r²SCAN+rVV10 run on Rh adatom on free-standing DV-graphene with 4 rim C atoms exchanged for O, adatom at its binding site (remark: the spin state depends on the k-mesh) finished: Hirshfeld spin population of Rh, N↑ − N↓ = 0.00 μ_B, spin moment of the whole cell (N↑ − N↓) = 0 μ_B